DFT results

Crystal	Symmetry	Method	Remark	Energy of mixing from BaAg2VS4 and BaCu2VS4 in the I222 structure [meV/atom]
BaCuAgVS4	C2	PET-OMat-S (machine-learned potential)	doubtful: the cell and its end members may not have kept one structure	-0.173